Calculated properties

Ru (0001), bare, reaction Hf(NMe2)4 → C8H23HfN4* + H* (by C-H scission; Hf(NMe2)4 = tetrakis(dimethylamido)hafnium) at a full inhibitor layer of butanethiol (bound by BuSH → C4H9S* + ½ H2; 5.7 per nm²), 1.57 nm² supercell, gas pressure 10 Pa by transition-state theory on rev-vdW-DF2//r2SCAN+rVV10 (remark: not checked against measurements; a surface atom is drawn up, over an unknown barrier; from a constrained structure, not a true saddle; the final products' energy is unknown; with estimated vibrations) → log10 of the net rate per site in s⁻¹, ignoring competing reactions (150 °C) -62.2, log10 of the net rate per site in s⁻¹, ignoring competing reactions (250 °C) -51.6, log10 of the net rate per site in s⁻¹, ignoring competing reactions (350 °C) -44.4
β-Si₃N₄(0001) with mixed OH/NH termination (6.0 and 6.0 groups per nm², respectively), reaction O-H* + RuCpEt(CO)2 → O-Ru(C5H5)(CO)2* + C2H6 (RuCpEt(CO)2 = dicarbonyl(cyclopentadienyl)(ethyl)ruthenium), 1.50 nm² supercell, gas pressure 10 Pa by transition-state theory on ωB97M-V//r2SCAN+rVV10 (remark: r2SCAN+rVV10 missed its lab check on sticking probabilities; the slab has a lower form) → log10 of the net rate per site in s⁻¹, ignoring competing reactions (150 °C) -8.2, log10 of the net rate per site in s⁻¹, ignoring competing reactions (250 °C) -6.9, log10 of the net rate per site in s⁻¹, ignoring competing reactions (350 °C) -6.0, log10 of the net rate per site in s⁻¹, ignoring competing reactions (450 °C) -5.3
W (110), bare, reaction [C11H19O2]* + HfCp(NMe2)3 → NMe2* + [C11H19O2]Hf(C5H5)(NMe2)2* (HfCp(NMe2)3 = (cyclopentadienyl)tris(dimethylamido)hafnium) at a full inhibitor layer of 2,2,6,6-tetramethyl-3,5-heptanedione (enol) (bound by Hthd → C11H19O2* + ½ H2; 1.3 per nm²), 1.48 nm² supercell, gas pressure 10 Pa by transition-state theory on rev-vdW-DF2//r2SCAN+rVV10 (remark: not checked against measurements; from a constrained structure, not a true saddle; the final products' energy is unknown; with estimated vibrations) → log10 of the net rate per site in s⁻¹, ignoring competing reactions (150 °C) -72.7, log10 of the net rate per site in s⁻¹, ignoring competing reactions (250 °C) -60.2, log10 of the net rate per site in s⁻¹, ignoring competing reactions (350 °C) -51.7
a-SiO₂ (4.1 OH/nm²), reaction O-[C3H9Si]* + WCl5 → O-WCl4* + [C3H9Si]Cl at a full inhibitor layer of (dimethylamino)trimethylsilane (bound by SiMe3(NMe2) + H* → SiC3H9* + C2H7N; 2.8 per nm²), less one molecule per cell,, 1.45 nm² supercell, gas pressure 10 Pa by transition-state theory on optB88-vdW//r2SCAN+rVV10 (remark: not checked against measurements; an unconfirmed saddle; one patch of a glass that a learned potential made; the slab has a lower form; with estimated vibrations) → log10 of the net rate per site in s⁻¹, ignoring competing reactions (250 °C) -8.2, log10 of the net rate per site in s⁻¹, ignoring competing reactions (400 °C) -6.4, log10 of the net rate per site in s⁻¹, ignoring competing reactions (550 °C) -5.3